* 4H-SiC (P63mc), S on C's site next to interstitial N, 4H polytype, charge 0, spin 1/2, on the hexagonal site of C, about C1 symmetry, nucleus: N with 1 S at 1.59 Å and 2 Si at 1.71 to 1.73 Å, part of the defect, 3.07 Å from the atom with the most spin: r2SCAN on HSE06 geometries (remark: this charge is never the stable one; in a test radical the isotropic part was over 25% off the all-electron value) isotropic ¹⁴N hyperfine coupling a 0.55 MHz, axial ¹⁴N hyperfine coupling b (A∥ = a + 2b) 0.08 MHz